DFT results

crystal & symmetry & case & method & remark & result \\
\hline
GaAs & F$\bar{4}$3m, cubic & substitutional As on the Ga site at the As-core 30° Shockley partial, Burgers vector 1/6⟨112⟩, line along ⟨110⟩, glide plane (111), core structure: glide set, with its core atoms paired along the line, one defect per 16.0 Å of line & r2SCAN meta-GGA & not checked against measurements & transition level above the bulk valence band (0/-2, at the core) 0.57 eV; transition level above the bulk valence band (+2/+1, in the bulk) 0.22 eV; transition level above the bulk valence band (+1/0, in the bulk) 0.61 eV \\
N_O in amorphous In-Zn oxide (In:Zn = 1:3) & - & O site, original bond lengths 2.02 Å (Zn) and 2.11, 2.11, 2.45 Å (In), Fermi energy at the CBM, relative to ½N$_2$ and ½O$_2$ & HSE06 hybrid DFT & a learned potential made the glass; not checked against measurements, and a related check on crystals missed; a single hole may be bound too weakly; one site in one model & formation energy (charge 0) 4.58 eV \\
the reaction Ti(N(CH3)2)2(Cp)* → Ti(N(CH3)2)2* + (Cp)* on Si-terminated C49-TiSi2(021) (axes a < c < b) & - & - & optB88-vdW//rev-vdW-DF2 & the same calculation in rev-vdW-DF2 missed its lab check; only an estimate, as no saddle converged & activation barrier from the adsorbed reactant 1.29 eV \\
TaBr$_5$ + AlI$_3$ → AlBrI$_3$ + TaBr$_4$ reaction with all species adsorbed on Al-terminated Al$_3$Ta(110) & - & - & harmonic transition-state theory on r2SCAN+rVV10//rev-vdW-DF2 & the same calculation in rev-vdW-DF2 missed its lab check on barriers; further bonds break past the saddle & log10 of the forward rate constant in s⁻¹ (200 °C, per site at unit coverages) 2.4; log10 of the forward rate constant in s⁻¹ (300 °C, per site at unit coverages) 4.1; log10 of the forward rate constant in s⁻¹ (400 °C, per site at unit coverages) 5.4 \\
AlRu & Pm$\bar{3}$m, cubic & chlorine trapped by the ruthenium vacancy, Cl coordination: 8 Al + 3 Ru & r2SCAN meta-GGA & - & shortest Cl-Al distance 2.42 Å; shortest Cl-Ru distance 2.64 Å; distance of Cl from the nearest ideal Ru site (a vacated one) 0.46 Å \\
aqueous equilibrium [NbF5(OH)]⁻ + HF ⇌ [NbF6(H2O)]⁻ & - & - & r2SCAN-D4/SMD//B3LYP-D4 with 12 explicit outer waters & not checked against measurements, and ωB97M-V/SMD's mean absolute error on binding constants is 1.8 log units & log10 of the equilibrium constant at 25 °C -0.5 \\
a-Al$_2$O$_3$ slab with 7.2 surface OH per nm² & - & reaction C6H5O* + H* → phenol at a full inhibitor layer of phenol (bound by phenol + OH* → C6H5O* + H2O; 3.6 per nm²), 1.11 nm² of surface per supercell & optB88-vdW//r2SCAN+rVV10 & r2SCAN+rVV10 missed its lab check on layers' densities and losses; one patch of a glass that a learned potential made; the slab has a lower form & activation barrier 0.49 eV; reaction energy (to the adsorbed products) 0.20 eV; reaction energy (to the separated products) 1.20 eV; desorption energy of the gaseous product 1.00 eV \\
an O vacancy near the interface of amorphous SiO2 on amorphous InGaZnO4 (model 2) & - & 5.7 Å into the amorphous SiO2 from interface 1 & r2SCAN meta-GGA & one site in one model; the same calculation in HSE06 missed its lab check & transition level above valence band of amorphous InGaZnO4 (+2/0) 0.78 eV \\
the reaction Pt(CH3)2(CO)2* → Pt(CH3)(CO)2* + CH3* on Si-terminated PtSi(011) (axes b < a < c) & - & - & harmonic transition-state theory on rev-vdW-DF2 & this method missed its lab check on barriers; it probably has a faster way to split & log10 of the forward rate constant in s⁻¹ (200 °C) 9.1; log10 of the forward rate constant in s⁻¹ (300 °C) 9.6; log10 of the forward rate constant in s⁻¹ (400 °C) 10.0; log10 of the backward rate constant in s⁻¹ (300 °C, per site at unit coverages) -3.3; log10 of the reaction probability per collision from the gas (300 °C) 0.0 \\
2-atom Ta nucleus on an Ir(111) substrate & - & best structure from the search, no reaction with the substrate & GGA-PBEsol & the same calculation in r2SCAN+rVV10 missed its lab check & binding energy per atom against isolated adatoms (positive if bound) -0.27 eV; energy to detach one atom as an isolated adatom -0.53 eV; energy per atom relative to the bulk metal 0.39 eV; binding energy per atom against free atoms (positive if bound) 8.54 eV \\
hydroxylated m-ZrO$_2$($\bar{1}$11) with 4.5 bridging OH/nm² & - & reaction O-[C3H9Si]* + MoO2Cl2 → O-MoO2Cl* + [C3H9Si]Cl at a full inhibitor layer of (dimethylamino)trimethylsilane (bound by SiMe3(NMe2) + H* → SiC3H9* + C2H7N; 3.0 per nm²), less one molecule per cell,, 1.33 nm² supercell, gas pressure 10 Pa & transition-state theory on rev-vdW-DF2//r2SCAN+rVV10 & not checked against measurements; with estimated vibrations & log10 of the net rate per site in s⁻¹, ignoring competing reactions (250 °C) -0.6; log10 of the net rate per site in s⁻¹, ignoring competing reactions (400 °C) 0.0; log10 of the net rate per site in s⁻¹, ignoring competing reactions (550 °C) -0.3 \\
free-standing (111) slab of polar orthorhombic (Pca21) HfO$_2$ with 5 cation layers & - & polar c direction, ε$_∥$ = -1.5% (biaxial), each 44 Å² cell carrying 1 extra OH⁻ on its positive surface and 1 extra H⁺ on its negative surface & r2SCAN+rVV10 & not checked against measurements & mean bond length of OH bound to 2 cations (at the polarization's negative face) 2.17 Å; mean Bader charge of OH bound to 2 cations (at the polarization's negative face) -0.70 e \\
C$_2$H$_4$* → 2 CH$_2$* on Mo(110) & - & - & optB88-vdW//rev-vdW-DF2 & not checked against measurements & reaction energy (each species adsorbed separately) -0.05 eV \\
atomic S adsorbed on α-cristobalite SiO2(101) with 4.9 single silanols per nm² & - & at an adsorbate coverage of 0.61 per square nanometre & rev-vdW-DF2//r2SCAN+rVV10 & the same calculation in r2SCAN+rVV10 missed its lab check; at best metastable, as a reacted form is lower in r2SCAN+rVV10; a bond of the surface opens & adsorption energy (negative if bound) -0.95 eV \\
Al adatom on Al-terminated D513 Ni2Al3(0001) & - & unreconstructed surface, lowest-energy termination & PBEsol + transition-state theory with r2SCAN vibrations & the same calculation in r2SCAN missed its lab check on pure metals' adatoms; this ideal face wouldn't be stable in equilibrium & log10 of the defect's own diffusion coefficient in cm²/s at 300 °C -6.9 \\
wurtzite AlN & P63mc & Li on Al's site, neutral, 2 unpaired electrons & r2SCAN meta-GGA & rough, as its electronic state depends on the k-points & on-site force constant of Li (softest direction) 2.6 eV/Å²; on-site force constant of Li (intermediate direction) 4.5 eV/Å²; on-site force constant of Li (stiffest direction) 7.0 eV/Å² \\